At the DFT (r2SCAN) level, Y$_{2}$MoO$_{6}$ (space group Aea2) (at the lattice parameters of Bi$_{2}$MoO$_{6}$) (remark: doubtful) shows an electron band mass of 4.68 m_0.
At the DFT (LDA) level, C$_{2}$H$_{10}$BN (space group P2$_{1}$/c) (external pressure of 3 GPa) (remark: doubtful) shows an electron band mass of 0.77 m_0.
According to PBEsol+D3, ilmenite-type ZnSiO3 (space group R-3) (+2% biaxial strain in the (10-10) plane) has an electron band mass of 0.33 m_0.
At the r²SCAN+D3(BJ) level, Pd$_{2}$SnS$_{6}$ (space group C2/m) (at the lattice parameters of Pd$_{2}$GeS$_{6}$) shows an electron band mass of 0.67 m_0.
At the vdW-DF2 level, C$_{22}$H$_{18}$B$_{2}$ (space group P2$_{1}$/c) (external pressure of 8 GPa) shows an electron band mass of 1.32 m_0.
According to DFT (r2SCAN), LiCa$_{2}$AgP$_{2}$ (space group P$\bar{6}$m2) has an electron band mass of 0.45 m_0.
According to r²SCAN+rVV10, Cs$_{2}$CoSeSF (space group Cm) (+1% [11$\bar{2}$0] uniaxial strain) (remark: doubtful) has an electron band mass of 0.89 m_0.
At the DFT (r2SCAN) level, LN-type ZnSnO$_{3}$ (+3.6% [1$\bar{1}$00] uniaxial strain) shows an electron band mass of 0.21 m_0.
According to vdW-DF-C09, Rb$_{2}$PdH$_{6}$ (space group Fm$\bar{3}$m) (+0.5% (001) biaxial strain) (remark: doubtful) has an electron band mass of 0.86 m_0.
According to hybrid DFT (HSE06), Na2BaSrB2O6 (space group Cm) (+1% biaxial strain in the (100) plane) has an electron band mass of 0.51 m_0.
At the r²SCAN+D3(BJ)-ATM level, C$_{8}$H$_{6}$N$_{2}$O$_{2}$Se$_{4}$ (space group P$\bar{1}$) (remark: doubtful) shows an electron band mass of 0.70 m_0.
According to DFT (r2SCAN), KNaPH (space group P3m1) (+3% uniaxial strain along [11-20]) has an electron band mass of 0.31 m_0.
At the MGGAC level, As4Se2S3 (space group C2/c) (-2.4% uniaxial strain along [100]) shows an electron band mass of 0.58 m_0.
According to r²SCAN+D3(BJ), C5H13O3P (space group P21/c) has an electron band mass of 0.64 m_0.
At the DFT (r2SCAN) level, Li3YAs2 (space group P-3m1) shows an electron band mass of 0.33 m_0.
At the DFT (r2SCAN) level, Sr$_{2}$SiPtO$_{6}$ (space group I4/m) shows an electron band mass of 0.82 m_0.